DFT results

SnGeIn4Se8 (R3m), neutral Sn-on-In antisite (6-fold site), 28-atom cell; r2SCAN meta-GGA; density of states within about 0.4 eV of the Fermi energy 0.239 states/eV per atom
SnIn₃Ag₂Zr₂ (Fmmm); MS-PBEl (remark: doubtful: it includes the strain energy of another functional's geometry); energy of mixing ΔE_mix (reference states: ZrAgIn₂ and ZrAgSn₂, both in space group P4/mmm) -16.05 meV/atom
Cu₃Pd₃Cr, slab model of the (0001) surface, thickness: approx. 11 Å, indexing: ordered cell, substitution: V for outermost Cr; HSE06 hybrid DFT; work function φ 4.58 eV
CaLiSi₂ (Pnma); HSE06 hybrid DFT; density of states within about 0.4 eV of the Fermi energy 0.226 states/eV per atom